Calculated properties

According to r2SCAN meta-GGA, an O atom (bonded to 2 In and 2 Zn; 3.85 Å from the defect) at an O vacancy (charge +2; the missing O was bonded to 2 In, 1 Ga and 1 Zn; nearest metals Zn at 1.9 Å, Ga at 2.0 Å, In at 2.4 Å, In at 2.6 Å and Ga at 3.3 Å) in amorphous In-Ga-Zn oxide (In:Ga:Zn = 2:1:2) (remark: such values missed their lab check; a learned potential made the glass) has an oxygen-17 quadrupolar coupling C_Q of 2.92 MHz and an EFG tensor asymmetry of 0.08.
At the LAK on r²SCAN geometries level, an O atom (neighbours Ga at 1.79 Å (which has 4 O), Ga at 1.80 Å (4 O); 2.17 Å from the defect) at an O vacancy holding one H (charge +1; as H on metal; the missing O was bonded to 2 In and 1 Ga; nearest metals In at 1.9 Å, In at 2.1 Å, Ga at 2.6 Å, Ga at 3.1 Å and Ga at 3.3 Å) in In-Ga-O in the amorphous phase (In:Ga at. ratio 2:1) (remark: such values missed their lab check; a learned potential made the glass; the sign means little, as η is near 1) shows an oxygen-17 quadrupolar coupling C_Q of -4.42 MHz and an EFG tensor asymmetry of 0.99.
According to rev-vdW-DF2, the elementary step CCC* → C2* + C* on NiAl(110) with mixed Al/Ni termination has a C–C distance at the transition state (breaking bond) of 1.97 Å, an absolute value of the transition-state imaginary frequency, frozen slab of 358 1/cm, a q_Bader(ads) at the TS of -2.98 e and a change in forward activation energy on including zero-point energy of -0.05 eV.
At the r2SCAN meta-GGA level, an interstitial Ni atom in wurtzite BeO [P63mc, #186] (remark: a lower state may be missing) shows a no. of unpaired e⁻ (charge +3) of 1, a no. of unpaired e⁻ (charge +2) of 2, a no. of unpaired e⁻ (charge +1) of 1, a no. of unpaired e⁻ (charge 0) of 0.0, a no. of unpaired e⁻ (charge -1) of 1 and a no. of unpaired e⁻ (charge -2) of 0.0.